Calculated properties

Within r2SCAN+rVV10, against HSE06's band edges, Pb on Bi's site in Sr4Bi2O (space group I4mm) is found to have a defect's deepest level, from the nearer band edge of 0.47 eV, a defect's acceptor level, above the valence-band top of 0.47 eV, a defect's classical barrier to capture of 0.57 eV and a peak energy of the acceptor's emission of 0.73 eV.
Interstitial H in Ag2HgGeTe3S (space group Cm) was studied in a hydrogen-like model (on r2SCAN+rVV10's band mass) (remark: a hydrogen-like estimate), where its defect's deepest level, from the nearer band edge equals 0.01 eV and its defect's donor level, below the conduction-band bottom equals 0.01 eV.
H<sub>i</sub> in TiCu<sub>2</sub>Se<sub>3</sub> (space group C2/m) was studied in r2SCAN+rVV10, against HSE06's band edges, where its defect's deepest level, from the nearer band edge equals 0.16 eV, its defect's donor level, below the conduction-band bottom equals 0.16 eV, its defect's acceptor level, above the valence-band top equals 0.62 eV and its formation energy of interstitial H⁺ at the valence-band top equals 1.30 eV.
Mg<sub>i</sub> in LiNbO3-type zinc metastannate was studied in a hydrogen-like model (on r2SCAN's band mass) (remark: a hydrogen-like estimate), where its defect's deepest level, from the nearer band edge equals 0.05 eV.
Ni<sub>i</sub> in SnIn<sub>2</sub>O<sub>5</sub> (space group Pnma) was studied in r2SCAN, against HSE06's band edges, where its defect's deepest level, from the nearer band edge equals 1.07 eV.
Mg<sub>Bi</sub> in Bi<sub>4</sub>As<sub>2</sub>Se<sub>3</sub> (space group P-3m1) was studied in a hydrogen-like model (on r2SCAN+rVV10's band mass) (remark: a hydrogen-like estimate), where its defect's deepest level, from the nearer band edge equals 0.00 eV and its Mg's acceptor level above the valence-band top equals 0.00 eV.
Li<sub>Mg</sub> in olivine magnesium orthogermanate was studied in r2SCAN, against HSE06's band edges, where its defect's deepest level, from the nearer band edge equals 1.76 eV and its dopant acceptor level above the valence-band top equals 1.76 eV.
Within r2SCAN, against HSE06's band edges, N on O's site in Cu2GeO3 (space group Cc) is found to have a defect's deepest level, from the nearer band edge of 0.25 eV, a defect's acceptor level, above the valence-band top of 1.30 eV, a defect's classical barrier to capture of 1.08 eV and a peak energy of the acceptor's emission of 1.05 eV.
Within r2SCAN, against HSE06's band edges, Ti on V's site in Ca7V3N9 (space group P21/m) is found to have a defect's deepest level, from the nearer band edge of 0.29 eV, a defect's acceptor level, above the valence-band top of 0.29 eV, a defect's classical barrier to capture of 0.26 eV and a peak energy of the acceptor's emission of 0.60 eV.
Zr<sub>Sb</sub> in Sb<sub>2</sub>Se<sub>2</sub>S (space group R-3m) was studied in a hydrogen-like model (on r2SCAN+rVV10's band mass) (remark: a hydrogen-like estimate), where its defect's deepest level, from the nearer band edge equals 0.00 eV and its Zr's donor level below the conduction-band bottom equals 0.00 eV.
Ge on As's site in Be2Si2As3P (space group C2) was studied in r2SCAN, against HSE06's band edges, where its defect's deepest level, from the nearer band edge equals 0.28 eV, its defect's acceptor level, above the valence-band top equals 0.28 eV, its defect's classical barrier to capture equals 3.88 eV and its peak energy of the acceptor's emission equals 1.23 eV.
Zn<sub>i</sub> in monoclinic lanthanum dititanate was studied in r2SCAN, against HSE06's band edges, where its defect's deepest level, from the nearer band edge equals 0.38 eV.
Within a hydrogen-like model (on r2SCAN+rVV10's band mass), H<sub>i</sub> in ordered Mg<sub>0.2</sub>Hg<sub>0.4</sub>Cd<sub>0.4</sub>Se (space group I-4m2) (remark: a hydrogen-like estimate) is found to have a defect's deepest level, from the nearer band edge of 0.01 eV and a defect's donor level, below the conduction-band bottom of 0.01 eV.
As<sub>Se</sub> in ScCsSe<sub>2</sub> (space group R-3m) was studied in r2SCAN+rVV10, against HSE06's band edges, where its defect's deepest level, from the nearer band edge equals 0.76 eV and its dopant acceptor level above the valence-band top equals 0.76 eV.
Within r2SCAN, against HSE06's band edges, Mg<sub>Ge</sub> in pyrite-type GeN<sub>2</sub> is found to have a defect's deepest level, from the nearer band edge of 0.25 eV.
Vanadium incorporated on the gallium sublattice in Ga<sub>2</sub>Sr<sub>3</sub>O<sub>6</sub> (space group I4/mmm) was studied in r2SCAN, against HSE06's band edges, where its defect's deepest level, from the nearer band edge equals 0.87 eV.
C on N's site in Mg8ZnN6 (space group P63/mcm) was studied in r2SCAN, against HSE06's band edges, where its defect's deepest level, from the nearer band edge equals 0.99 eV and its height of C's acceptor level above the valence-band top equals 0.99 eV.
Within r2SCAN+rVV10, against HSE06's band edges, P<sub>S</sub> in CuNaS<sub>2</sub> (space group Pnnm) is found to have a defect's deepest level, from the nearer band edge of 0.50 eV and a defect's donor level, below the conduction-band bottom of 0.89 eV.
Within r2SCAN, against HSE06's band edges, Mg<sub>i</sub> in W<sub>2</sub>CuTbO<sub>8</sub> (space group P-1) (remark: 4f levels left out) is found to have a defect's deepest level, from the nearer band edge of 1.02 eV.
Within r2SCAN+rVV10, against HSE06's band edges, interstitial H in Ag3SbSe2S2 (space group C2) is found to have a defect's deepest level, from the nearer band edge of 0.38 eV, a defect's donor level, below the conduction-band bottom of 0.38 eV, a defect's acceptor level, above the valence-band top of 0.70 eV and a formation energy of interstitial H⁺ at the valence-band top of 0.49 eV.
Within r2SCAN, against HSE06's band edges, B<sub>Si</sub> in high quartz (silica) is found to have a defect's deepest level, from the nearer band edge of 3.23 eV, a defect's acceptor level, above the valence-band top of 3.23 eV, a defect's classical barrier to capture of 0.36 eV and a peak energy of the acceptor's emission of 1.86 eV.
Within a hydrogen-like model (on r2SCAN+rVV10's band mass), Ga<sub>Sn</sub> in Sn<sub>2</sub>BeMgAs<sub>4</sub> (space group I-4) (remark: a hydrogen-like estimate) is found to have a defect's deepest level, from the nearer band edge of 0.04 eV and a Ga's acceptor level above the valence-band top of 0.04 eV.
Within a hydrogen-like model (on r2SCAN+rVV10's band mass), Ca on La's site in La2HfSe5 (space group Pnma) (remark: a hydrogen-like estimate) is found to have a defect's deepest level, from the nearer band edge of 0.01 eV and a defect's acceptor level, above the valence-band top of 0.01 eV.
As<sub>Se</sub> in AlAgGeSe<sub>4</sub> (space group I-4) was studied in r2SCAN+rVV10, against HSE06's band edges, where its defect's deepest level, from the nearer band edge equals 1.18 eV, its defect's donor level, below the conduction-band bottom equals 2.00 eV and its dopant acceptor level above the valence-band top equals 1.18 eV.
Ca<sub>i</sub> in W<sub>2</sub>NCl<sub>9</sub> (space group P2<sub>1</sub>/c) was studied in r2SCAN+rVV10, against HSE06's band edges, where its defect's deepest level, from the nearer band edge equals 1.20 eV.
As<sub>Se</sub> in SnK<sub>2</sub>Se<sub>2</sub> (space group P2<sub>1</sub>/c) was studied in r2SCAN+rVV10, against HSE06's band edges, where its defect's deepest level, from the nearer band edge equals 0.53 eV and its dopant acceptor level above the valence-band top equals 1.18 eV.
Within r2SCAN+rVV10, against HSE06's band edges, N<sub>O</sub> in Sr<sub>5</sub>Sb<sub>2</sub>O<sub>2</sub> (space group Ima2) is found to have a defect's deepest level, from the nearer band edge of 0.48 eV and a dopant acceptor level above the valence-band top of 0.48 eV.
Li<sub>Be</sub> in Be<sub>2</sub>MgS<sub>3</sub> (space group Cc) was studied in r2SCAN, against HSE06's band edges, where its defect's deepest level, from the nearer band edge equals 0.84 eV and its defect's acceptor level, above the valence-band top equals 0.84 eV.
Interstitial Co in TiSn7O16 (space group Immm) was studied in r2SCAN, against HSE06's band edges, where its defect's deepest level, from the nearer band edge equals 1.59 eV.
Interstitial H in MgTe (space group F-43m) was studied in r2SCAN+rVV10, against HSE06's band edges, where its defect's deepest level, from the nearer band edge equals 1.43 eV, its defect's donor level, below the conduction-band bottom equals 1.90 eV, its defect's acceptor level, above the valence-band top equals 1.43 eV and its formation energy of interstitial H⁺ at the valence-band top equals 0.70 eV.
Mg on Ti's site in Sr4Ti3O10 (space group I4/mmm) was studied in r2SCAN, against HSE06's band edges, where its defect's deepest level, from the nearer band edge equals 0.69 eV, its peak of the defect's emission equals 1.60 eV and its defect's classical barrier to capture equals 0.60 eV.
Interstitial H in Bi3SbTe6 (space group P21/m) was studied in r2SCAN+rVV10, against HSE06's band edges, where its defect's deepest level, from the nearer band edge equals 0.08 eV, its defect's donor level, below the conduction-band bottom equals 0.08 eV, its defect's acceptor level, above the valence-band top equals 0.87 eV and its formation energy of interstitial H⁺ at the valence-band top equals 0.71 eV.